Simulation summary

Crystal, Space group, Theory, Remark, Result
Co-Ir-Zn compound CoIr6Zn, "C2/m, No. 12", DFT-r2SCAN, -, elastic constant (C46) 9.3 GPa
Tb2OS2, "P2_1/c, No. 14", DFT-r2SCAN, -, elastic constant (C11) 153 GPa; elastic constant (C12) 71.3 GPa; elastic constant (C13) 56.6 GPa; elastic constant (C22) 163 GPa; elastic constant (C23) 82.2 GPa; elastic constant (C33) 160 GPa
Y3Cu2B2N3, "I4/mmm, No. 139", DFT-r2SCAN, -, elastic constant (C11) 276 GPa; elastic constant (C12) 138 GPa; elastic constant (C13) 86.1 GPa; elastic constant (C33) 376 GPa; elastic constant (C44) 109 GPa; elastic constant (C66) 128 GPa
BaVO2(PO4), "P2_1/c, No. 14", DFT-r2SCAN, -, elastic constant (C11) 77.4 GPa; elastic constant (C12) 49.1 GPa; elastic constant (C13) 58.0 GPa; elastic constant (C22) 160 GPa; elastic constant (C23) 54.8 GPa; elastic constant (C33) 134 GPa
Sr2Sb2S5, "P2_1/c, No. 14", r2SCAN+rVV10, -, elastic constant (C44) 11.7 GPa; elastic constant (C55) 13.5 GPa; elastic constant (C66) 14.2 GPa; elastic constant (C15) 1.2 GPa; elastic constant (C25) -1.0 GPa; elastic constant (C35) -9.0 GPa
Sr-In-Ga compound Sr4In3Ga, "Pmm2, No. 25", DFT-r2SCAN, -, elastic constant (C44) 28.4 GPa; elastic constant (C55) 13.2 GPa; elastic constant (C66) 32.4 GPa
Ti3Co2Si3 (titanium cobalt silicide), "Cmcm, No. 63", DFT-r2SCAN, -, elastic constant (C44) 100 GPa; elastic constant (C55) 121 GPa; elastic constant (C66) 114 GPa
Ba8AuO2, C2/m, r2SCAN+rVV10, -, elastic constant (C44) 6.7 GPa; elastic constant (C55) 6.1 GPa; elastic constant (C66) 5.7 GPa; elastic constant (C15) -0.9 GPa; elastic constant (C25) -0.7 GPa; elastic constant (C35) 1.8 GPa
KVO2(IO3)2·H2O, "P2_12_12_1, No. 19", DFT-r2SCAN, -, elastic constant (C44) 8.7 GPa; elastic constant (C55) 20.2 GPa; elastic constant (C66) 18.5 GPa
CsMoP2O7, "P2_1/c, No. 14", r2SCAN+U, -, elastic constant (C44) 23.2 GPa; elastic constant (C55) 26.9 GPa; elastic constant (C66) 70.8 GPa; elastic constant (C15) 0.8 GPa; elastic constant (C25) 2.3 GPa; elastic constant (C35) 6.6 GPa
CuZnF5 (copper zinc fluoride), "C2/c, No. 15", DFT-r2SCAN, -, elastic constant (C44) 12.4 GPa; elastic constant (C55) 58.5 GPa; elastic constant (C66) 16.4 GPa; elastic constant (C15) 42.3 GPa; elastic constant (C25) -12.6 GPa; elastic constant (C35) -16.1 GPa
AlOCl, "Pca2_1, No. 29", r2SCAN+rVV10, -, elastic constant (C11) 85.9 GPa; elastic constant (C12) 6.2 GPa; elastic constant (C13) 20.8 GPa; elastic constant (C22) 27.2 GPa; elastic constant (C23) 6.8 GPa; elastic constant (C33) 105 GPa
K3NaFeCl6 (potassium sodium iron chloride), "C2/m, No. 12", r2SCAN+U+rVV10, elastically unstable, elastic constant (C46) -0.7 GPa
BaCu(SeO3)2, "P2_1/c, No. 14", DFT-r2SCAN, -, elastic constant (C44) 26.0 GPa; elastic constant (C55) 23.2 GPa; elastic constant (C66) 25.5 GPa; elastic constant (C15) -4.3 GPa; elastic constant (C25) 4.8 GPa; elastic constant (C35) -9.3 GPa
SrCr2O4 (strontium chromium oxide), "P2_1/m, No. 11", r2SCAN+U, -, elastic constant (C44) 49.5 GPa; elastic constant (C55) 61.4 GPa; elastic constant (C66) 79.0 GPa; elastic constant (C15) -0.3 GPa; elastic constant (C25) -0.4 GPa; elastic constant (C35) -0.1 GPa
Nb8Ge (niobium germanide), "Fmmm, No. 69", DFT-r2SCAN, -, elastic constant (C44) 56.5 GPa; elastic constant (C55) 30.7 GPa; elastic constant (C66) 52.8 GPa
Ca-La-Sn compound Ca3LaSn2, "Pmc2_1, No. 26", DFT-r2SCAN, -, elastic constant (C11) 66.6 GPa; elastic constant (C12) 24.7 GPa; elastic constant (C13) 30.5 GPa; elastic constant (C22) 75.4 GPa; elastic constant (C23) 26.2 GPa; elastic constant (C33) 46.3 GPa
Sr-Sn compound SrSn, "Pnma, No. 62", DFT-r2SCAN, -, elastic constant (C44) 25.9 GPa; elastic constant (C55) 21.1 GPa; elastic constant (C66) 31.7 GPa
Ag2NiMn2S6 (silver nickel manganese sulfide), "C2/m, No. 12", DFT-r2SCAN, -, elastic constant (C44) 1.1 GPa; elastic constant (C55) 7.1 GPa; elastic constant (C66) 37.0 GPa; elastic constant (C15) -6.4 GPa; elastic constant (C25) -3.2 GPa; elastic constant (C35) -25.1 GPa
BiNbO4 (bismuth niobium oxide), "C2/c, No. 15", DFT-r2SCAN, -, elastic constant (C46) -11.6 GPa
α-Zn2V2O7, -, DFT-r2SCAN, -, elastic constant (C46) -2.0 GPa
alluaudite-like NaCo3(HAsO4)2(AsO4), -, r2SCAN+U, -, elastic constant (C44) 29.9 GPa; elastic constant (C55) 48.9 GPa; elastic constant (C66) 40.4 GPa; elastic constant (C15) 9.4 GPa; elastic constant (C25) 0.3 GPa; elastic constant (C35) -8.8 GPa
LaRh2Pt3, Cmmm, DFT-r2SCAN, -, elastic constant (C44) 76.8 GPa; elastic constant (C55) 80.7 GPa; elastic constant (C66) 71.2 GPa
CdSnGeAsP, "P1, No. 1", DFT-r2SCAN, -, elastic constant (C11) 98.7 GPa; elastic constant (C12) 47.1 GPa; elastic constant (C13) 28.7 GPa; elastic constant (C22) 90.5 GPa; elastic constant (C23) 40.5 GPa; elastic constant (C33) 103 GPa
NaCoH2BP2O9, "P2_1/c, No. 14", r2SCAN+U, -, elastic constant (C46) -6.8 GPa
Zr-Pt-Al compound Zr2Pt3Al5, "Cmc2_1, No. 36", DFT-r2SCAN, -, elastic constant (C44) 45.8 GPa; elastic constant (C55) 74.0 GPa; elastic constant (C66) 74.4 GPa
Eu2CdAs2 (europium cadmium arsenide), "Cmc2_1, No. 36", r2SCAN+rVV10, -, elastic constant (C11) 108 GPa; elastic constant (C12) 37.7 GPa; elastic constant (C13) 32.5 GPa; elastic constant (C22) 81.5 GPa; elastic constant (C23) 34.0 GPa; elastic constant (C33) 49.3 GPa
BaSrPdAu, Amm2, DFT-r2SCAN, -, elastic constant (C44) 17.4 GPa; elastic constant (C55) 22.8 GPa; elastic constant (C66) 23.3 GPa
ScIrO4 (scandium iridium oxide), "P2_1/c, No. 14", DFT-r2SCAN, -, elastic constant (C11) 298 GPa; elastic constant (C12) 155 GPa; elastic constant (C13) 107 GPa; elastic constant (C22) 341 GPa; elastic constant (C23) 120 GPa; elastic constant (C33) 346 GPa
Sr3Pt4In2, C2/m, DFT-r2SCAN, -, elastic constant (C11) 91.3 GPa; elastic constant (C12) 49.9 GPa; elastic constant (C13) 47.7 GPa; elastic constant (C22) 135 GPa; elastic constant (C23) 74.2 GPa; elastic constant (C33) 113 GPa
BiAuF8 (bismuth gold fluoride), "P2_1/m, No. 11", r2SCAN+rVV10, -, elastic constant (C46) 0.5 GPa
TaFeB2 (tantalum iron boride), "Pnma, No. 62", DFT-r2SCAN, -, elastic constant (C44) 225 GPa; elastic constant (C55) 163 GPa; elastic constant (C66) 227 GPa